Simulation summary

Within LAK on r2SCAN geometries, a Zn atom (neighbours O at 1.94, 1.95, 1.98 and 2.17 Å; nearest metal In at 3.10 Å; 2.6 Å from the defect) at interstitial H (charge +1; as a hydroxyl; nearest metals Ga at 2.5 Å, Ga at 2.6 Å, Zn at 2.6 Å, In at 2.7 Å and Ga at 2.9 Å) in low-density a-InGaZnO4 (ρ = 5.24 g/cm³) (remark: such values missed their lab check; a learned potential made the glass) is found to have a quadrupole coupling C_Q of ⁶⁷Zn of 20.4 MHz and a field-gradient asymmetry η of 0.42.

Within r2SCAN on HSE06 geometries, interstitial Au in beta-Si3N4 (space group P63/m) (charge -2, spin 1/2, about Cs symmetry, nucleus: Si with 4 N at 1.74 to 1.79 Å, 2.92 Å from the atom with the most spin) (remark: this charge is never the stable one; the isotropic part lacks core polarization) is found to have an isotropic ²⁹Si hyperfine coupling a of -11.6 MHz and an axial ²⁹Si hyperfine coupling b (A∥ = a + 2b) of -0.63 MHz.

Within HSE06 on r2SCAN geometries (VASP), Na_i at the (111) ESF in GaAs (gallium arsenide) (space group #216) (charge +1) (remark: not checked against measurements; uncertain by about 0.005 eV from the potential step across the fault) is found to have a segregation energy (on the lowest site in or beside the fault, negative if bound, from the side of the polar fault on which the guest's energy is lower) of -0.443 eV.

Within scalar-relativistic PBE0, the nitrogen–tin neutral-atom pair in isolation (lowest electronic state found, classical scattering by the repulsive part of the potential, by centre-of-mass energy) (remark: not checked against measurements) is found to have a momentum-transfer cross section (at 100 eV) of 2.92 Å², a momentum-transfer cross section (at 300 eV) of 1.69 Å², a momentum-transfer cross section (at 1000 eV) of 0.828 Å² and a momentum-transfer cross section (at 3000 eV) of 0.368 Å².

Within RPBE//rev-vdW-DF2, MoCl* dissociation to Mo* and Cl* on Mo(110) at a preadsorbed Si coverage of 14.3 nm⁻² (1.12 nm² cell) (remark: this method puts whole depositions too far uphill; the surface itself rearranges) is found to have a reaction energy (each species adsorbed separately) of 0.22 eV.

An O atom (bonded to 1 In, 1 Ga and 2 Zn; 3.20 Å from the defect) at an O vacancy holding one H (charge +1; as H on metal; the missing O was bonded to 1 In, 1 Ga and 2 Zn; nearest metals In at 2.0 Å, Zn at 2.3 Å, Zn at 2.4 Å, Ga at 2.7 Å and Zn at 3.5 Å) in amorphous In-Ga-Zn-O (In:Ga:Zn = 1:1:2) was studied in HSE06 on r2SCAN geometries (remark: such values missed their lab check; a learned potential made the glass; includes a lasting rearrangement of the glass), where its quadrupole coupling C_Q of ¹⁷O equals 3.24 MHz.

Within transition-state theory on r2SCAN+rVV10, the reaction C4H12NSi* + H2O → C4H13NOSi + H* at a full inhibitor layer of bis(dimethylamino)dimethylsilane (bound by SiMe2(NMe2)2 + H* → SiC4H12N* + C2H7N; 3.1 per nm²) on amorphous Ta2O5 with 4.7×10¹⁴ OH/cm² (1.27 nm² cell, gas at 10 Pa) (remark: this method missed its lab check on layers' densities and losses; a higher saddle may lie on the way; one patch of a glass that a learned potential made; the loss may only thin the layer; the slab has a lower form; with estimated vibrations) is found to have a log10 of the net rate per site in s⁻¹, ignoring competing reactions (150 °C) of -11.2, a log10 of the net rate per site in s⁻¹, ignoring competing reactions (250 °C) of -9.1, a log10 of the net rate per site in s⁻¹, ignoring competing reactions (350 °C) of -7.6 and a log10 of the net rate per site in s⁻¹, ignoring competing reactions (450 °C) of -6.5.

Within rev-vdW-DF2, an adlayer of atomic Cl on Si-terminated HfSi(210) (axes b < c < a) (1.07 nm² cell) (remark: at best metastable in rev-vdW-DF2; may be far too high, as forms that rebuild the surface were set aside) is found to have a work function (13.1 per nm²) of 5.96 eV and a mean Bader charge per adsorbate (13.1 per nm²) of -0.58 e.

Within transition-state theory with Eckart tunneling on ωB97M-V//ωB97X-D3(BJ), the silylation channel of the gas-phase RhH(CO)4 + Si2H6 reaction leading to Rh(SiH3)(CO)4 + SiH4 (remark: not checked against measurements) is found to have a log10 of the rate constant in cm³ molecule⁻¹ s⁻¹ (100 °C, high-pressure limit) of -45.0, a log10 of the rate constant in cm³ molecule⁻¹ s⁻¹ (200 °C, high-pressure limit) of -38.5, a log10 of the rate constant in cm³ molecule⁻¹ s⁻¹ (300 °C, high-pressure limit) of -34.3 and a log10 of the rate constant in cm³ molecule⁻¹ s⁻¹ (400 °C, high-pressure limit) of -31.3.

Within r2SCAN+rVV10//rev-vdW-DF2, SiF2I on Ni/Si-terminated NiSi(111) (remark: the same calculation in rev-vdW-DF2 missed its lab check) is found to have a formation energy (against HF(g), SiH4(g), HI(g) and H2(g)) of -4.64 eV.

Within ωB97M-V//ωB97X-D3(BJ), the TiF4·HN(CH3)2 adduct preceding gas-phase protolysis to Ti(N(CH3)2)F3 and HF (singlet) (remark: not checked against measurements) is found to have an enthalpy at 298 K relative to the separated reactants of -92.7 kJ/mol.

Within RPBE, vacancy-mediated Mg diffusion on the Pt sublattice in Pt (platinum) (space group #225) (path: the lowest for long-range travel) is found to have a migration barrier of 1.10 eV.